Calculated properties

An O atom (bonded to 3 Ta of the surface) of reacted HCOOH (split into CH2O (on Ta) and O (on Ta)) on bare θ-TaN(0001), ending in Ta (coverage 1.12 per nm²) was studied in r2SCAN ΔSCF on r2SCAN+rVV10 geometries (remark: not checked against measurements; the surface is metastable, as it has a lower form; other products may be lower), where its core-level O 1s binding-energy shift (relative to O bonded to C in gaseous HCOOH, after adding the adsorbate-free surface's work function) equals -3.32 eV, its initial-state part of the O 1s shift (relative to O bonded to C in gaseous HCOOH, after adding the adsorbate-free surface's work function) equals 1.22 eV and its final-state (screening) part of the O 1s shift (relative to O bonded to C in gaseous HCOOH, after adding the adsorbate-free surface's work function) equals -4.54 eV.

Within PBEsol ΔSCF on r2SCAN+rVV10 geometries, an O atom (bonded to O, and to As of the surface) of intact adsorbed O3 on bare, unpassivated (110) In0.5Ga0.5As (coverage 0.69 per nm²) (remark: not checked against measurements; the alloy is an ordered stand-in; at best metastable, as a reacted form is lower; less sure, as electrons probably drifted into a level that the hole pulls down) is found to have a core-level O 1s binding-energy shift (relative to O bonded to O in gaseous O3) of -5.12 eV.

An O atom (in C5H8InO3; bonded to C and In; one of 2 alike) of the adsorbed product of the step O-In(acac)2* + H2O → O-In(OH)(acac)* + Hacac (earlier: In(acac)3 binds at O-H and loses acac as Hacac) on a-InGaZnO4 functionalized with OH at 6.9 groups/nm² (coverage 0.86 per nm²) was studied in r2SCAN ΔSCF on r2SCAN+rVV10 geometries (remark: its lab check passed, but had no case like this; one small patch, and a learned potential made the glass; the surface is metastable, as it has a lower form; the product may have lower forms), where its core-level O 1s binding-energy shift (relative to the substrate's own line) equals 1.69 eV, its initial-state part of the O 1s shift (relative to the substrate's own line) equals 0.80 eV and its final-state (screening) part of the O 1s shift (relative to the substrate's own line) equals 0.89 eV.

Within r2SCAN ΔSCF, Pt on Ti's site in tetragonal SrTiO3 (space group I4/mcm) (charge 0, atom: O with 1 Ti at 1.94 Å, 1 Pt at 1.99 Å and 4 Sr at 2.66 to 2.89 Å, 2.0 Å from the defect) (remark: such values missed their lab check) is found to have a core-level O 1s binding-energy shift (relative to the same site in the perfect crystal) of 0.51 eV, a core-level O 1s binding-energy shift (relative to the mean over O's sites in the perfect crystal) of 0.50 eV, an initial-state part of the O 1s shift (relative to the same site in the perfect crystal) of 0.57 eV and a final-state (screening) part of the O 1s shift (relative to the same site in the perfect crystal) of -0.06 eV.

Within PBEsol ΔSCF on HSE06 geometries, an O atom (bonded to 1 H at 0.98 Å and 1 Si at 1.64 Å with an angle of 112°; bonded to the added H; 1.5 Å into the amorphous SiO2 from the interface) at an O vacancy with added H (charge -1; 0.8 Å into the amorphous SiO2 from the interface) in a stack of SiO2/4H-SiC(11-20) (remark: atoms' shifts narrowly missed their lab check; one small model of the interface; its carriers may lie in a trap of the stack's own; the passivant doesn't stay bonded at the defect) is found to have a core-level O 1s binding-energy shift (relative to the mean line inside the amorphous SiO2 without the defect) of -2.15 eV, an initial-state part of the O 1s shift (relative to the mean line inside the amorphous SiO2 without the defect) of -1.28 eV and a final-state (screening) part of the O 1s shift (relative to the mean line inside the amorphous SiO2 without the defect) of -0.87 eV.

Within LAK ΔSCF on r2SCAN geometries, an O atom (neighbours Ga at 1.81 Å (which has 4 O), Ga at 1.85 Å (3 O), In at 2.24 Å (6 O); 3.26 Å from the defect) at an O vacancy (charge 0; the missing O was bonded to 1 In and 2 Ga; nearest metals Ga at 1.7 Å, Ga at 1.8 Å, In at 2.6 Å, In at 3.2 Å and Zn at 3.5 Å) in a-In–Ga–Zn–O with cation ratio In:Ga:Zn = 2:3:1 (remark: not checked against measurements; a learned potential made the glass) is found to have a core-level O 1s binding-energy shift (relative to its element's mean in the defect-free film) of -0.25 eV.

An O atom (bonded to C) of intact adsorbed CO on surface-hydroxylated m-HfO2(001) (7.6 OH_br/nm²) (coverage 0.95 per nm²) was studied in r2SCAN ΔSCF on r2SCAN+rVV10 geometries (remark: not checked against measurements; less sure, as electrons probably drifted into a level that the hole pulls down), where its core-level O 1s binding-energy shift (relative to O bonded to C in gaseous CO) equals -2.20 eV and its final-state (screening) part of the O 1s shift (relative to O bonded to C in gaseous CO) equals -2.83 eV.

An O atom (bonded to 1 O at 1.48 Å and 3 Hf at 2.18 to 2.66 Å; 5.3 Å from the defect's centre; 4.0 Å into the amorphous HfO2 from the interface) at an O vacancy with added 2 F (charge +2; 0.9 Å into the amorphous HfO2 from the interface) in a stack of amorphous HfO2 on amorphous InGaZnO4 was studied in r2SCAN ΔSCF on HSE06 geometries (remark: atoms' shifts narrowly missed their lab check; one small model of the interface; includes a wider rearrangement of the stack; atoms move off their sites; a final state kept from drawing electrons into an empty level), where its core-level O 1s binding-energy shift (relative to the mean line inside the amorphous HfO2 without the defect) equals 2.57 eV.

Within PBEsol ΔSCF on HSE06 geometries, an O atom (bonded to 3 Al at 1.78 to 1.85 Å; 5.7 Å from the defect's centre; 2.4 Å into the amorphous Al2O3 from the interface) at interstitial O (charge -2; 0.3 Å into the amorphous Al2O3 from the interface) in a stack of amorphous Al2O3/amorphous InGaZn4O7 heterostructure (remark: atoms' shifts narrowly missed their lab check; one small model of the interface; includes a wider rearrangement of the stack; atoms move off their sites) is found to have a core-level O 1s binding-energy shift (relative to the same atom without the defect) of -0.34 eV, an initial-state part of the O 1s shift (relative to the same atom without the defect) of -0.43 eV and a final-state (screening) part of the O 1s shift (relative to the same atom without the defect) of 0.09 eV.

An O atom (of a hydroxyl; neighbours Ga at 1.93 Å (which has 4 O), In at 2.21 Å (5 O); H at 0.974 Å; 0.97 Å from the defect) at interstitial H (charge +1; as a hydroxyl; nearest metals Ga at 2.4 Å, Ga at 2.6 Å, In at 2.6 Å, Zn at 2.8 Å and In at 3.3 Å) in amorphous In-Ga-Zn oxide (In:Ga:Zn = 1:4:1) was studied in r2SCAN ΔSCF (remark: a learned potential made the glass; includes a lasting rearrangement of the glass; without the cell's charged background, about 0.2 eV higher per unit of positive charge), where its core-level O 1s binding-energy shift (relative to its element's mean in the defect-free film) equals 1.62 eV.

Within PBEsol ΔSCF on r2SCAN geometries, an aluminum substitutional on yttrium neighboring an oxygen vacancy in cubic yttrium(III) oxide (space group #206) (charge 0, on the Y site with 6 O at 2.25 to 2.33 Å, atom: O with 1 Al at 1.84 Å and 3 Y at 2.31 to 2.42 Å, 1.8 Å from the defect) (remark: such values missed their lab check) is found to have a core-level O 1s binding-energy shift (relative to the perfect crystal) of 0.15 eV.

An O atom (bonded to 2 Si at 1.62 to 1.64 Å with an angle of 129°; 2.8 Å from the defect's centre; 4.9 Å into the amorphous SiO2 from the interface) at a Si dangling bond (backed by three O) with added OH (charge 0; 5.4 Å into the amorphous SiO2 from the interface) in a stack of nitrided SiO2 on (001) silicon was studied in r2SCAN ΔSCF on HSE06 geometries (remark: atoms' shifts narrowly missed their lab check; one small model of the interface), where its core-level O 1s binding-energy shift (relative to the mean line inside the amorphous SiO2 without the defect) equals 0.37 eV.

La on Hf's site next to interstitial H in HfSiO4 (space group I41/amd) (charge 0, atom: O with 1 Si at 1.60 Å, 1 Hf at 2.15 Å and 1 La at 2.29 Å, 2.3 Å from the defect) was studied in r2SCAN ΔSCF (remark: such values missed their lab check), where its core-level O 1s binding-energy shift (relative to the perfect crystal) equals -0.44 eV, its initial-state part of the O 1s shift (relative to the perfect crystal) equals -0.51 eV and its final-state (screening) part of the O 1s shift (relative to the perfect crystal) equals 0.07 eV.

An O atom (neighbours Ga at 1.90 Å (which has 4 O), Ga at 1.97 Å (3 O), In at 2.12 Å (6 O); 2.34 Å from the defect) at an O vacancy with one H 2.9 Å away (charge -1; as H on metal; the missing O was bonded to 4 Ga; the metals nearest to the vacant site are Ga at 1.4 Å, Ga at 1.5 Å, Ga at 2.4 Å, Ga at 3.5 Å and Ga at 3.8 Å) in In-Ga-O in the amorphous phase (In:Ga at. ratio 1:5) was studied in HSE06 ΔSCF on r2SCAN geometries (remark: not checked against measurements; a learned potential made the glass; metals trap two of the electrons, and in HSE06 such forms are almost never as stable as charge +1; without the cell's charged background, about 0.2 eV higher per unit of positive charge), where its core-level O 1s binding-energy shift (relative to its element's mean in the defect-free film) equals -0.98 eV.

An O atom (neighbours In at 2.06 Å (which has 5 O), In at 2.07 Å (6 O), In at 2.14 Å (6 O)) in a-In–Ga–Zn–O with cation ratio In:Ga:Zn = 3:2:1 (defect-free, quenched sample 5) was studied in r2SCAN ΔSCF (remark: not checked against measurements; a learned potential made the glass), where its core-level O 1s binding-energy shift (relative to its element's mean in the defect-free film) equals -0.69 eV.

Within r2SCAN ΔSCF on r2SCAN+rVV10 geometries, an O atom (in C8H24N4O3Ta; bonded to H and O) of the adsorbed product of the step O-Ta(NMe2)4* + O3 → O-Ta(NMe2)3(NMeCH2-OOOH)* (earlier: Ta(NMe2)5 binds at O-H and loses NMe2 as HNMe2) on α-cristobalite SiO2(101) with 4.9 Q³ silanols/nm² (coverage 0.61 per nm²) (remark: not checked against measurements; the product may have lower forms; less sure, as electrons probably drifted into a level that the hole pulls down) is found to have a core-level O 1s binding-energy shift (relative to O bonded to O in gaseous O3) of -2.36 eV and a final-state (screening) part of the O 1s shift (relative to O bonded to O in gaseous O3) of -1.59 eV.

Within HSE06 ΔSCF on r2SCAN geometries, an O atom (neighbours In at 2.08 Å (which has 5 O), In at 2.09 Å (5 O), Zn at 2.18 Å (5 O), In at 2.38 Å (5 O); 1.88 Å from the defect) at an O vacancy (charge +2; the missing O was bonded to 2 In and 1 Zn; nearest metals Zn at 2.3 Å, In at 2.3 Å, In at 2.5 Å, Zn at 3.0 Å and Zn at 3.1 Å) in amorphous In-Zn oxide (In:Zn = 5:1) (remark: not checked against measurements; a learned potential made the glass; without the cell's charged background, about 0.2 eV higher per unit of positive charge) is found to have a core-level O 1s binding-energy shift (relative to its element's mean in the defect-free film) of 0.64 eV.

F on O's site next to interstitial H in α-SnO (space group P4/nmm) (charge +2, atom: O with 1 H at 0.99 Å, 3 Sn at 2.26 to 2.39 Å and 1 F at 2.51 Å, 1.0 Å from the defect) was studied in HSE06 ΔSCF on r2SCAN geometries (remark: such values missed their lab check), where its core-level O 1s binding-energy shift (relative to the perfect crystal) equals 1.81 eV.

An O atom (neighbours Zn at 1.95 Å (which has 4 O), Zn at 1.98 Å (4 O), In at 2.04 Å (5 O), Zn at 2.06 Å (4 O); 3.08 Å from the defect) at an O vacancy with one H 3.9 Å away (charge -1; as H on metal; the missing O was bonded to 1 In and 3 Zn; the metals nearest to the vacant site are In at 1.7 Å, Zn at 1.8 Å, In at 2.4 Å, In at 2.5 Å and Zn at 3.2 Å) in amorphous In-Zn oxide (In:Zn = 1:2) was studied in r2SCAN ΔSCF (remark: not checked against measurements; a learned potential made the glass; it may ionize in a larger cell; metals trap two of the electrons, and in HSE06 such forms are almost never as stable as charge +1; includes a lasting rearrangement of the glass; without the cell's charged background, about 0.2 eV higher per unit of positive charge), where its core-level O 1s binding-energy shift (relative to its element's mean in the defect-free film) equals -0.12 eV.

An O atom (bonded to C and Al, and to Si of the surface) of intact adsorbed AlMe2(OiPr) on clean β-Si3N4(0001) surface (coverage 0.67 per nm²) was studied in PBEsol ΔSCF on r2SCAN+rVV10 geometries (remark: not checked against measurements; the surface is metastable, as it has a lower form; at best metastable, as a reacted form is lower), where its core-level O 1s binding-energy shift (relative to O bonded to C and Al in gaseous AlMe2(OiPr)) equals 2.28 eV.

Within HSE06 ΔSCF, an O atom (bonded to 1 H at 1.00 Å, 1 Hf at 2.22 Å and 2 In at 2.31 to 2.35 Å; bonded to the added H; 0.7 Å into the amorphous In2O3 from the interface) at interstitial H (charge +1; 1.0 Å into the amorphous In2O3 from the interface) in a stack of amorphous HfO2/amorphous In2O3 heterostructure (remark: atoms' shifts narrowly missed their lab check; one small model of the interface) is found to have a core-level O 1s binding-energy shift (relative to the same atom without the defect) of 1.80 eV.

Within PBEsol ΔSCF on r2SCAN+rVV10 geometries, an O atom (in C2H5O; bonded to C, and to Ga of the surface; accepting an H bond from O) of the adsorbed product of the step OH* + EtOH → OEt* + H2O on hydroxylated β-Ga2O3(010) at a terminal OH coverage of 5.8 nm⁻² and a bridging OH coverage of 5.8 nm⁻² (coverage 0.73 per nm²) (remark: not checked against measurements; the product may have lower forms) is found to have a core-level O 1s binding-energy shift (relative to O bonded to H and C in gaseous EtOH) of -2.68 eV.

A germanium substitutional on lanthanum neighboring an oxygen vacancy in hexagonal lanthanum(III) oxide (charge -1, on the O site with 4 La at 2.37 to 2.45 Å, atom: O with 1 Ge at 2.08 Å and 5 La at 2.60 to 2.92 Å, 2.1 Å from the defect) was studied in PBEsol ΔSCF on r2SCAN geometries (remark: such values missed their lab check), where its core-level O 1s binding-energy shift (relative to the same site in the perfect crystal) equals 0.47 eV and its core-level O 1s binding-energy shift (relative to the mean over O's sites in the perfect crystal) equals 0.21 eV.

Within PBEsol ΔSCF on r2SCAN geometries, a lanthanum substitutional on hafnium neighboring a tungsten substitutional on hafnium in HfZrO4 (hafnium zirconate) (space group #7) (polar orthorhombic phase, Hf and Zr in alternate (001) planes, charge +1, atom: O with 1 W at 1.81 Å, 1 Zr at 2.34 Å and 1 La at 2.49 Å, 1.8 Å from the defect) (remark: such values missed their lab check) is found to have a core-level O 1s binding-energy shift (relative to the same site in the perfect crystal) of 1.11 eV and a core-level O 1s binding-energy shift (relative to the mean over O's sites in the perfect crystal) of 0.88 eV.